{"formula": "Ba4SrNiBi2", "sg": "Pbam", "xc": "r2SCAN+rVV10", "volume [Å3/atom]": 39.3}
{"formula": "K4F3", "sg": "R-3m", "xc": "r²SCAN", "theoretical density [g/cm3]": 2.10, "cohesive energy (E_coh) [eV/atom]": 3.32, "electronic density of states at the Fermi level N(EF) [per eV per atom]": 0.09}